Mn$_3$Al$_2$Si$_4$ (C222, orthorhombic) by r2SCAN -> V/N 11.9 Å³ per atom
AgCd$_2$AlTe$_4$ (I-42m, tetragonal) by r2SCAN+rVV10 -> calculated density 5.58 g/cc, E$_{compound}$ − E$_{competing}$ phases 1 meV atom⁻¹, E$_{coh}$ 2.91 eV per atom
Ta$_{10}$Ni$_2$Rh$_3$ (Pnnm, orthorhombic) by r2SCAN -> calculated density 15.40 g/cc, E$_{compound}$ − E$_{competing}$ phases 58 meV atom⁻¹, E$_{coh}$ 7.31 eV per atom, total density of states (TDOS) at E$_F$ 0.79 per eV per atom
NiV$_3$O$_6$ (R-3, rhombohedral), (0001) surface plane by r2SCAN -> work function Φ 3.88 eV
BeThN$_2$ (P2$_1$, monoclinic), V$_{\mathrm{N}}^{0}$ by r2SCANh -> vacancy-induced Δμ$_{tot}$ 1 μB
Fe$_6$GeSi (P-6m2, hexagonal), H$_{\mathrm{i}}$ by r2SCAN -> change in the cell's net magnetic moment due to a single hydrogen interstitial -0.15 μB, drop in the cell's total magnetization with one H atom added 0.15 μB
Li$_2$V$_4$O$_{11}$ (C2/m, monoclinic), (001) surface plane by r2SCAN+U+rVV10 (remark: perhaps lowered by a distortion) -> specific surface energy 0.48 J/m²
CaRe$_9$Ru$_{50}$ (Pm, monoclinic) by r2SCAN -> shear modulus of elasticity 194 GPa, Young's modulus 487 GPa
GaTe (P-3m1, trigonal), (0001) surface plane by r2SCAN -> valence band maximum below the vacuum level 5.10 eV [observed: GaTe (C2/m): ionisation energy = 4.95 eV]
SrAl2O4 (P21), (010) surface by r2SCAN+rVV10 -> specific surface energy 1.62 J/m²
Cr$_5$O$_{12}$ (P2$_1$3, cubic) by r2SCAN+U -> shear modulus of elasticity 42 GPa, Young's modulus 106 GPa
MoPt2-type VPt$_2$ by r2SCAN -> calculated density 16.78 g/cc, E$_{compound}$ − E$_{competing}$ phases -40 meV atom⁻¹, E$_{coh}$ 5.96 eV per atom, total density of states (TDOS) at E$_F$ 0.55 per eV per atom
MoTeSe (P321, trigonal), scheme: MBD-FI, parts: layers by the tool for HSE06 with many-body dispersion -> exfoliation energy per unit area from dispersion-uncorrected HSE06 -3.1 meV Å⁻²
Ca$_3$Sc$_8$In$_3$S$_{16}$ (R-3m, rhombohedral) by r2SCAN -> V/N 22.6 Å³ per atom
Mo4SiB4 (C2), no spin by r2SCAN -> V/N 10.5 Å³ per atom
Cs$_2$ZnBe$_2$Te$_4$ (Ibam, orthorhombic) by r2SCAN+rVV10 -> calculated density 5.02 g/cc, E$_{compound}$ − E$_{competing}$ phases 10 meV atom⁻¹, E$_{coh}$ 3.13 eV per atom
MgZnS$_2$ (Pna2$_1$, orthorhombic), start: r²SCAN by G₀W₀@r2SCAN -> smallest vertical quasi-particle gap at the G₀W₀ level with an r²SCAN reference 4.65 eV, r2SCAN-based G0W0 direct–fundamental gap difference 0.00 eV
KNbSe2 (P63/mmc), start: r²SCAN by G₀W₀@r2SCAN -> smallest vertical quasi-particle gap at the G₀W₀ level with an r²SCAN reference 1.36 eV, r2SCAN-based G0W0 direct–fundamental gap difference 0.25 eV
La$_2$ScZrN$_4$ (P2/m, monoclinic) by r2SCAN -> V/N 14.6 Å³ per atom
Ca$_2$BeGeSiO$_7$ (P2$_1$, monoclinic), (10-1) surface plane by band alignment in G0W0 (on r2SCAN's bands) (remark: about 0.7 eV more on a face of like energy) -> ionisation potential of the most stable crystal face from one-shot GW 8.77 eV, G0W0 electron affinity of the most stable surface 1.30 eV
TiNbRh$_2$ (I4/mmm, tetragonal) by r2SCAN -> heat of formation -0.57 eV per atom
La4YAu2Bi (C2/m), neutral Bi vacancy by r2SCAN+rVV10 -> vacancy-induced Δμ$_{tot}$ 0.00 μB
double perovskite Sr$_2$ScNbO$_6$ (P2$_1$/c, monoclinic) by r2SCAN, harmonic -> min ω$_{opt}$(Γ) (r2SCAN, < 0 if imaginary) 81 cm^-1, r2SCAN maximum zone-center phonon frequency without the nonanalytic correction 813 cm^-1, minimum r2SCAN phonon frequency at cell-doubling zone-boundary points (negative if imaginary) 67 cm^-1, largest imaginary phonon frequency (r2SCAN, given as negative, 0 if none) 0 cm^-1, highest phonon frequency calculated with r2SCAN 813 cm^-1, centre of gravity of the r²SCAN vibrational density of states 315 cm^-1
WRu$_2$Os (Ama2, orthorhombic), (100) surface plane, slab: large by RPBE -> RPBE adsorption energy of N -1.20 eV, RPBE adsorption energy of O -0.80 eV, difference in energy of adsorption (N minus O) at the GGA-RPBE level -0.40 eV
orthorhombic Ca$_2$Sn by r2SCAN -> shear modulus of elasticity 19 GPa, Young's modulus 49 GPa
Sc$_6$Nb$_3$C$_8$ (P-1, triclinic), He$_{\mathrm{i}}$ by r2SCAN -> binding energy of a single interstitial He atom -0.84 eV, change in cell volume induced by one extra helium atom 2.6 Å^3, change in the cell's net magnetic moment due to a single helium interstitial -0.91 μB
Na20CoMo9O40 (I-4) by r2SCAN+U -> heat of formation -2.04 eV per atom
YZrAsS (P4/nmm, tetragonal) by r2SCAN -> calculated density 5.73 g/cc, E$_{compound}$ − E$_{competing}$ phases 96 meV atom⁻¹, E$_{coh}$ 5.66 eV per atom, total density of states (TDOS) at E$_F$ 0.52 per eV per atom
Y3Pd4 (R-3), (4-3-11) surface by r2SCAN -> work function Φ 3.41 eV
CaBiN (Pccm, orthorhombic), V$_{\mathrm{N}}^{0}$ by r2SCAN+rVV10 -> vacancy-induced Δμ$_{tot}$ 0.00 μB
K$_2$ZnH$_4$ (Pnma, orthorhombic), (210) surface plane by r2SCAN -> specific surface energy 0.28 J/m²
CsK$_2$Sc$_9$Te$_{12}$ (C2/m, monoclinic) by r2SCAN+rVV10 -> heat of formation -1.42 eV per atom